Calculated properties

Calculations on BaPt4Zn (F-43m, No. 216) with DFT (LDA) yield a DOS within ~0.2 eV of E_F of 0.662 states/eV per atom.
Calculations on ordered In0.8Ga0.2Sb (R3m, No. 160) with rVV10 yield a DOS within ~0.2 eV of E_F of 0.047 states/eV per atom.
With MS2, we obtain for TaZrMo4 (F-43m, No. 216) (in the HfZrMo4 lattice) a DOS within ~0.2 eV of E_F of 0.619 states/eV per atom.
With AM05, we obtain for SrMgAg5 (I-4m2, No. 119) (+1.5% axial strain in the [001] direction) a DOS within ~0.2 eV of E_F of 0.397 states/eV per atom.
Calculations on AlNb4 (I4/m, No. 87) (in the AlW4 lattice) with DFT (r2SCAN) yield a DOS within ~0.2 eV of E_F of 0.956 states/eV per atom.
Calculations on NbRuNiAl (I-4m2, No. 119) with HSE03+SOC yield a DOS within ~0.2 eV of E_F of 0.201 states/eV per atom and an average Fermi velocity of 2.640 10⁵ m/s.
With DFT (PBEsol), we obtain for Sn3Si2C3 (Fmm2, No. 42) (remark: doubtful: it relaxed to a cell whose proportions differ from the given one's by over 8%) a DOS within ~0.2 eV of E_F of 0.549 states/eV per atom.
With WC, we obtain for W5Al (P4/mmm, No. 123) (in the Cr5Al lattice) a DOS within ~0.2 eV of E_F of 0.717 states/eV per atom.
Calculations on Ba2Y2LiAg3 (I4mm, No. 107) (-1.5% [001] uniaxial strain, lateral dimensions fixed) with SOGGA11 yield a DOS within ~0.2 eV of E_F of 0.975 states/eV per atom, an energy difference ΔE with respect to the unstrained lattice of 1.562 meV atom⁻¹ and a tension-positive uniaxial stress of -0.711 GPa.
With DFT (LDA), we obtain for VB (I41/amd, No. 141) a DOS within ~0.2 eV of E_F of 0.344 states/eV per atom.
Calculations on Ta4Cr3 (P6/mmm, No. 191) (+3.6% [0001] uniaxial strain, lateral dimensions fixed) with DFT (r2SCAN) yield a DOS within ~0.2 eV of E_F of 0.749 states/eV per atom, an energy difference ΔE with respect to the unstrained lattice of 23.00 meV atom⁻¹ and a tension-positive uniaxial stress of 12.71 GPa.
With DFT (PBEsol), we obtain for Co2NiAl3 (C2/m, No. 12) a DOS within ~0.2 eV of E_F of 0.460 states/eV per atom, a G_H of 94.39 GPa, a polycrystalline Young's modulus (Hill) of 239.3 GPa, a Hill-averaged Poisson ratio of 0.268, a longitudinal acoustic velocity (polycrystalline average) of 7.016 km/s and a polycrystalline shear wave velocity of 3.953 km/s.
With DFT (PBEsol), we obtain for InCrO2 (R-3m, No. 166) (biaxially strained by +1.5% in the (11-20) plane, cell otherwise fixed) a DOS within ~0.2 eV of E_F of 0.388 states/eV per atom, an average Fermi velocity of 2.614 10⁵ m/s, a largest single-site spin moment (m_max) of 2.460 Bohr magnetons, an energy difference ΔE with respect to the unstrained lattice of 5.527 meV atom⁻¹ and a mean in-plane stress (negative in compression) of 4.361 GPa.
With hybrid DFT (HSE06), we obtain for TiNbCN (I-4m2, No. 119) a DOS within ~0.2 eV of E_F of 0.283 states/eV per atom.
Calculations on PtMn (Pm-3m, No. 221) with GW (G0W0 from PBE) (remark: not the ground state) yield a DOS within ~0.2 eV of E_F of 0.416 states/eV per atom and a spin polarisation near the Fermi level of -17.94 %.
Calculations on WFe2Ni (P4/mmm) with SCAN yield a DOS within ~0.2 eV of E_F of 0.483 states/eV per atom, an average Fermi velocity of 3.874 10⁵ m/s, a spin polarisation near the Fermi level of -50.28 % and a largest single-site spin moment (m_max) of 1.683 Bohr magnetons.
Calculations on V5Mo (P4/mmm, No. 123) with DFT (r2SCAN) yield a DOS within ~0.2 eV of E_F of 1.410 states/eV per atom.
Calculations on PdCu4Sb (F-43m) (+1.12% shear strain between [001] and [110]) with BEEF-vdW yield a DOS within ~0.2 eV of E_F of 0.419 states/eV per atom, an energy difference ΔE with respect to the unstrained lattice of 0.174 meV atom⁻¹ and a σ_shear of 0.370 GPa.
With r2SCAN+SOC, we obtain for Ta2W2Mo (I4mm, No. 107) a DOS within ~0.2 eV of E_F of 0.479 states/eV per atom.
With DFT (PBEsol), we obtain for TiVNi (I4mm) (on the lattice of TiNbNi) a DOS within ~0.2 eV of E_F of 1.016 states/eV per atom, an average Fermi velocity of 2.268 10⁵ m/s, a free-carrier plasma energy averaged over all directions of 3.299 eV, an unscreened plasma energy in the basal plane of 3.265 eV, an ω_p ∥ c of 3.367 eV and a ⟨ρλ⟩ (orientational average) of 12.03 10⁻¹⁶ Ω m².
Calculations on VAu (P4/mmm, No. 123) with DFT (PBEsol) yield a DOS within ~0.2 eV of E_F of 1.223 states/eV per atom, an average Fermi velocity of 3.543 10⁵ m/s, a G_H of 77.23 GPa, a polycrystalline Young's modulus (Hill) of 205.5 GPa, an elastic stiffness constant C11 of 319.0 GPa and an elastic stiffness constant C12 of 107.7 GPa.
Calculations on Ga5PBi3Sb (R3m, No. 160) with DFT (r2SCAN) yield a DOS within ~0.2 eV of E_F of 0.074 states/eV per atom.
Calculations on LaSiAl3 (I4mm) with OFR2 yield a DOS within ~0.2 eV of E_F of 0.408 states/eV per atom.
Calculations on NiPtB2 (I-4m2, No. 119) (external pressure of 4.5 GPa) with HISS+SOC yield a DOS within ~0.2 eV of E_F of 0.089 states/eV per atom.
Calculations on SrIr3Ga2 (P6/mmm, No. 191) with DFT (LDA) (remark: doubtful) yield a DOS within ~0.2 eV of E_F of 0.509 states/eV per atom.
Calculations on FeSi-type PtAl (shear strain of +0.75% between the [110] and [001] directions) with LDA (VWN) yield a DOS within ~0.2 eV of E_F of 0.209 states/eV per atom.
Calculations on NbCo3Si4 (R3) with DFT (PBEsol) yield a DOS within ~0.2 eV of E_F of 0.828 states/eV per atom, a G_H of 59.09 GPa, a polycrystalline Young's modulus (Hill) of 160.8 GPa, an elastic stiffness constant C11 of 276.2 GPa, an elastic stiffness constant C12 of 135.7 GPa and an elastic stiffness constant C13 of 151.7 GPa.
Calculations on CrFe2Pd2 (I4/mmm, No. 139) (external pressure of 4.5 GPa) with DFT (PBEsol) (remark: doubtful) yield a DOS within ~0.2 eV of E_F of 1.115 states/eV per atom, a spin polarisation near the Fermi level of -8.62 % and a largest single-site spin moment (m_max) of 2.048 Bohr magnetons.
Calculations on TiMoN2 (I41/amd, No. 141) with HSEsol yield a DOS within ~0.2 eV of E_F of 0.468 states/eV per atom.
Calculations on ordered Hf0.5Zr0.5Cu2 (F-43m, No. 216) with DFT (PBEsol) yield a DOS within ~0.2 eV of E_F of 1.275 states/eV per atom, a G_H of 44.65 GPa, a polycrystalline Young's modulus (Hill) of 121.6 GPa, an elastic stiffness constant C11 of 196.8 GPa, an elastic stiffness constant C12 of 121.9 GPa and an elastic stiffness constant C44 of 50.23 GPa.
Calculations on BaCuZnGa2 (I-4m2, No. 119) with r2SCAN+SOC yield a DOS within ~0.2 eV of E_F of 0.589 states/eV per atom.
With r2SCAN+SOC, we obtain for YRhPt (Imma, No. 74) a DOS within ~0.2 eV of E_F of 0.756 states/eV per atom.